Simulation summary

r²SCAN with a full core hole predicts that an O atom (of a hydroxyl; neighbours Ga at 1.90 Å (which has 4 O), Zn at 2.08 Å (4 O), Zn at 2.26 Å (5 O); H at 1.012 Å; 1.01 Å from the defect) at interstitial H (charge +1; as a hydroxyl; nearest metals Ga at 2.4 Å, Zn at 2.4 Å, Zn at 2.5 Å, Ga at 2.6 Å and Zn at 2.7 Å) in amorphous ternary oxide containing gallium and zinc in a mole ratio of 1 to 5 (broadened by 1 eV, energy scale aligned to the experimental peak of ZnO) (remark: not checked against measurements; a learned potential made the glass) has a peak cross-section of the O K-edge absorption (1st of 2 peaks) of 1.30 Mb and a peak cross-section of the O K-edge absorption (2nd of 2 peaks) of 1.30 Mb.

r²SCAN on r²SCAN+rVV10 geometries gives the reaction Si-O + HF → Si-F + H-O of one molecule with one Si-O bond in Na2Si2O5 (amorphous) (for cleavage of an individual 1.57 Å Si–O bond chosen for a low-lying transition state, target Si bearing 4 O, departing O shared by 1 Si and 3 Na at 99°, 101° and 116° to that bond) (remark: the same calculation in r2SCAN+rVV10 missed its lab check on reaction energies; a learned potential made the glass; other bonds change too; the search is unsure in glasses with a metal; the molecule falls apart with no barrier; the attacked bond doesn't fully break) a reaction energy (from the free gas and the empty glass, negative if favourable) of -0.83 eV.